{"formula": "FeCo5", "sg": "P-3m1", "xc": "r2SCAN+rVV10", "maximum local moment m_max [μ_B]": 2.96, "magnetization [T]": 2.18, "modulus of the electron spin polarization P(EF) [%]": 66, "energy gain of the FM state over the most stable alternative spin configuration [meV per magnetic atom]": 189}
{"formula": "ScInGaAlO6", "sg": "Pna21", "case": "no spin", "xc": "DFT-r2SCAN", "shear elastic modulus [GPa]": 72.3, "E-modulus [GPa]": 190}
{"formula": "TmTaGe", "sg": "P4/nmm", "xc": "DFT-r2SCAN", "remark": "4f moments left out", "maximum local moment m_max [μ_B]": 0.18, "magnetization [T]": 0.12, "modulus of the electron spin polarization P(EF) [%]": 31}
{"formula": "α-Bi2O2(SeO3)", "xc": "DFT-r2SCAN", "density [g cm⁻³]": 7.40, "energy above the lowest-energy combination of other phases [meV/atom]": -52, "E_coh [eV/atom]": 3.86}
{"formula": "TiTa2B2", "sg": "P4/mbm", "case": "(100) slab", "xc": "DFT-r2SCAN", "surface energy σ [J m⁻²]": 3.3}
{"formula": "Ni3Ge4", "sg": "C2/m", "xc": "DFT-r2SCAN", "density [g cm⁻³]": 7.88, "energy above the lowest-energy combination of other phases [meV/atom]": 35, "E_coh [eV/atom]": 4.39, "density of states at the Fermi energy [per eV per atom]": 0.41}
{"formula": "PdAu3", "sg": "I4/mmm", "case": "(112) slab", "xc": "DFT-r2SCAN", "ΔE_OH* (r2SCAN) [eV]": 1.03, "ΔE_OOH* (r2SCAN) [eV]": 4.24, "r2SCAN adsorption energy difference (OH minus OOH) [eV]": -3.208}
{"formula": "TiGeO4", "sg": "Cmcm", "case": "neutral O vacancy, O-rich", "xc": "DFT-r2SCAN", "formation energy [eV]": 3.0}
{"formula": "BaPt3Au2", "sg": "P6/mmm", "case": "(20-21) slab", "xc": "DFT-r2SCAN", "surface energy σ [J m⁻²]": 1.2}
{"formula": "Hf2PSe2", "sg": "R-3m", "case": "(0001) surface", "xc": "DFT-r2SCAN", "H adsorption energy (r2SCAN) [eV]": 1.14}
{"formula": "Al2GeS", "sg": "I-42d", "xc": "the study of doping limits (r2SCAN, against HSE06's band edges)", "n-type Fermi-level pinning position below the conduction band edge [eV]": 0.07, "p-type doping limit above the VBM [eV]": 0.33, "larger of the n-type and p-type doping limits [eV]": 0.33}
{"formula": "Ag3BeTe4", "sg": "I-42m", "xc": "DFT-r2SCAN", "ΔHf [eV/atom]": -0.1}
{"formula": "Mg3BN3", "sg": "P63/mmc", "xc": "DFT-HSE06", "n-type Fermi surface complexity factor Nv*K* from HSE06": 1, "HSE06 electron effective mass along the lightest direction [m_e]": 0.31, "HSE06 electron effective mass along the heaviest direction [m_e]": 0.52, "HSE06 minimum direct CB1–CB2 splitting near the CBM [eV]": 0.32, "assured electron Fermi-surface complexity factor Nv*K* at the HSE06 level": 1, "assured DOS mass md* for electrons from HSE06 [m_e]": 0.36}
{"formula": "C54-TiSi2", "case": "(111) slab", "xc": "DFT-r2SCAN", "remark": "on (111), C next to Ti, H to Si and Ti", "kinetic barrier to dissociative adsorption of CH4 gas with the r2SCAN meta-GGA [eV]": 1.602, "ETS for CH4 dissociation in r2SCAN [eV]": 1.60}
{"formula": "Ti3SiN", "sg": "Cmcm", "case": "helium in an interstitial position (He_i)", "xc": "DFT-r2SCAN", "remark": "in a cell of 20 atoms", "binding energy of an extra helium atom to the host lattice [eV]": -3.13, "relaxation volume of one He interstitial [Å3]": 3.6}
{"formula": "defect chalcopyrite ZnGa2Te4", "case": "(100) slab", "xc": "the study of adsorption in HSE06 (starting from r2SCAN+rVV10's structures)", "O adsorption energy (HSE06) [eV]": 1.68, "S adsorption energy (HSE06) [eV]": 0.13, "ΔΔE_ads(O − S) from HSE06 hybrid DFT [eV]": 1.55}
{"formula": "Ti4NiC2", "sg": "I4/mmm", "case": "(110) surface", "xc": "DFT-r2SCAN", "workfunction [eV]": 4.0}
{"formula": "Zr5O2N4", "sg": "C2/m", "case": "(131) surface", "xc": "DFT-r2SCAN", "workfunction [eV]": 2.2}
{"formula": "Sr2Bi2S5", "sg": "Pnma", "xc": "r2SCAN+rVV10", "shear elastic modulus [GPa]": 20, "E-modulus [GPa]": 53}
{"formula": "Li2MnN2", "sg": "P-3m1", "xc": "DFT-r2SCAN", "ΔHf [eV/atom]": -0.6}
{"formula": "Zr4O", "sg": "R-3", "case": "(10-14) slab", "xc": "DFT-PBEsol", "surface energy σ [J m⁻²]": 2.0}
{"formula": "HfTi4N6", "sg": "Cmcm", "xc": "DFT (LDA)", "bulk modulus B0 [GPa]": 287}
{"formula": "CeTe2I2", "sg": "C2/m", "xc": "r2SCAN+rVV10", "remark": "the magnetic order is undecided", "total magnetic moment per atom [μ_B/atom]": 0.0}
{"formula": "CdSiP2", "sg": "I-42d", "case": "(110) slab", "xc": "r2SCAN+rVV10", "ionization potential [eV]": 5.8}